Calculated properties

| crystal | symmetry | functional | result |
|---|---|---|---|
| monoclinic CsK$_2$Na$_3$Br$_6$ (cesium potassium sodium bromide) | C2/m, No. 12 | r²SCAN+rVV10 shifted to the HSE06 gap | refractive index at long wavelengths 1.66; electronic permittivity 2.75; refractive index at 589 nm 1.69; birefringence at long wavelengths 0.008; birefringence at 589 nm 0.009; Abbe number 37 |
| hexagonal bismuth tellurobromide (BiTeBr) | P6$_3$mc, No. 186 | r²SCAN shifted to the HSE06 gap+SOC | refractive index at long wavelengths 3.44; electronic permittivity 11.8; refractive index at 589 nm 3.66; birefringence at long wavelengths 0.590; birefringence at 589 nm 0.247; onset of direct absorption at 1 per μm 0.80 eV |
| monoclinic Mn$_2$Zr$_3$Se$_8$ (manganese zirconium selenide) | C2/m, No. 12 | r²SCAN+rVV10 shifted to the HSE06 gap | refractive index at long wavelengths 3.21; electronic permittivity 10.3; refractive index at 589 nm 3.90; birefringence at long wavelengths 0.156; birefringence at 589 nm 0.455; onset of direct absorption at 1 per μm 1.33 eV |
| LiH2SI | Pmma | r²SCAN+rVV10 shifted to the HSE06 gap | refractive index at long wavelengths 1.90; electronic permittivity 3.62; refractive index at 589 nm 1.95; birefringence at long wavelengths 0.187; birefringence at 589 nm 0.215; Abbe number 25 |
| monoclinic Na$_3$Zn$_2$RuO$_6$ (sodium zinc ruthenium oxide) | C2/m, No. 12 | r²SCAN shifted to the HSE06 gap | refractive index at long wavelengths 2.21; electronic permittivity 4.91; refractive index at 589 nm 2.45; birefringence at long wavelengths 0.319; birefringence at 589 nm 0.518; onset of direct absorption at 1 per μm 2.54 eV |
| monoclinic NaWF$_5$ (sodium tungsten fluoride) | C2/c, No. 15 | r²SCAN+U shifted to the HSE06 gap | refractive index at long wavelengths 1.50; electronic permittivity 2.24; refractive index at 589 nm 1.51; birefringence at long wavelengths 0.053; birefringence at 589 nm 0.055; onset of direct absorption at 1 per μm 3.63 eV |
| rhombohedral Y$_6$NbO$_{12}$ (yttrium niobium oxide) | R$\bar{3}$, No. 148 | r²SCAN shifted to the HSE06 gap | refractive index at long wavelengths 2.20; electronic permittivity 4.86; refractive index at 589 nm 2.78; birefringence at long wavelengths 0.447; birefringence at 589 nm 1.915; onset of direct absorption at 1 per μm 1.75 eV |
| triclinic Al$_3$(PO$_4$)$_2$F$_3$·7H$_2$O | P$\bar{1}$, No. 2 | r²SCAN+rVV10 shifted to the HSE06 gap | refractive index at long wavelengths 1.51; electronic permittivity 2.27; refractive index at 589 nm 1.51; birefringence at long wavelengths 0.011; birefringence at 589 nm 0.011; Abbe number 99 |
| Cu2CdGeSe3S | Cm | r²SCAN shifted to the HSE06 gap | refractive index at long wavelengths 2.98; electronic permittivity 8.88; refractive index at 589 nm 3.36; birefringence at long wavelengths 0.175; birefringence at 589 nm 0.228; onset of direct absorption at 1 per μm 1.05 eV |
| tetragonal SrCaS$_2$ (strontium calcium sulfide) | P4/nmm, No. 129 | r²SCAN+rVV10 shifted to the HSE06 gap | refractive index at long wavelengths 2.11; electronic permittivity 4.44; refractive index at 589 nm 2.19; birefringence at long wavelengths 0.004; birefringence at 589 nm 0.005; Abbe number 19 |
| TlPbYBr6 | P-31c | r²SCAN+rVV10 shifted to the HSE06 gap | refractive index at long wavelengths 2.00; electronic permittivity 3.99; refractive index at 589 nm 2.07; birefringence at long wavelengths 0.048; birefringence at 589 nm 0.056; Abbe number 18 |
| tetragonal Ba$_2$Ca$_2$Sb$_2$S | I4/mmm, No. 139 | r²SCAN+rVV10 shifted to the HSE06 gap | refractive index at long wavelengths 2.89; electronic permittivity 8.34; refractive index at 589 nm 3.52; birefringence at long wavelengths 0.161; birefringence at 589 nm 0.107; onset of direct absorption at 1 per μm 1.12 eV |